| crystal | space group | method | result |
|---|---|---|---|
| CaPdZnSi2 | I-4m2 | r2SCAN | Pd quadrupolar coupling magnitude 22.4 MHz; highest-frequency Pd NQR line 6.73 MHz; EFG V<sub>zz</sub> (Zn) -1.24 ×10²¹ V/m²; EFG asymmetry (Zn) 0.00; Zn quadrupolar coupling magnitude 3.66 MHz; highest-frequency Zn NQR line 1.10 MHz |
| Al2 Au3 Sc1 | #194 | r2SCAN | Al quadrupolar coupling magnitude 3.55 MHz; highest-frequency Al NQR line 1.07 MHz |